Computed values

At the RPBE//rev-vdW-DF2 level, the reaction Mo((CH3)3CN)2Cl2(g) + CH3CH2OH(g) → Mo(s) + 2 CH3C(CH3)NH(g) + CH3CHO(g) + C2H4(g) + 2 HCl(g) (remark: this method missed its lab check, putting depositions too far uphill) shows a ΔE_elec of reaction of 3.32 eV, a free energy change of the reaction at 200 °C, 1 bar of each gas of -0.14 eV, a free energy change of the reaction at 300 °C, 1 bar of each gas of -0.77 eV and a free energy change of the reaction at 400 °C, 1 bar of each gas of -1.39 eV.
According to RPBE//rev-vdW-DF2, the reaction Rh(acac)(CO)2(g) + 3/4 chd(g) → Rh(s) + 5/4 C6H6(g) + 4 CO(g) + 11/4 H2(g) (acac: acetylacetonate, chd: 1,3-cyclohexadiene) (remark: this method missed its lab check, putting depositions too far uphill) has a ΔE_elec of reaction of 3.77 eV, a free energy change of the reaction at 200 °C, 1 bar of each gas of -1.07 eV, a free energy change of the reaction at 300 °C, 1 bar of each gas of -1.90 eV and a free energy change of the reaction at 400 °C, 1 bar of each gas of -2.74 eV.